wurtzite AlN (+1.5% uniaxial strain along [11-20]) was studied in PBEsol, where its avg. transverse strain εT equals -0.392 %.

Within PBEsol, B2NP in P3m1 (+2.4% uniaxial strain along [1-100]) is found to have an avg. transverse strain εT of -0.346 %.